DFT results

wurtzite ZnO, interstitial nitrogen atom, charge 0, spin 1/2, about Cs symmetry, nucleus: Zn with 4 O at 1.93 to 1.97 Å, 2.69 Å from the atom with the most spin, mean of 2 alike
functional: DFT-HSE06
remark: the isotropic part lacks core polarization
a_iso(⁶⁷Zn): 11.3 MHz
⁶⁷Zn anisotropic hyperfine constant b (A∥ = a + 2b): 2.12 MHz